Calculated properties

rutile SnO2 (space group P4_2/mnm, no. 136), Zn substitutional on Sn complexed with a Zn substitutional on Sn, charge -3, spin 1/2, about Cs symmetry, nucleus: Sn with 6 O at 2.01 to 2.10 Å, 3.69 Å from the atom with the most spin by HSE06 hybrid DFT (remark: the isotropic part lacks core polarization) → a_iso(¹¹⁹Sn) 9.95 MHz, anisotropic part (A∥ − a)/2 of the ¹¹⁹Sn hyperfine interaction -0.46 MHz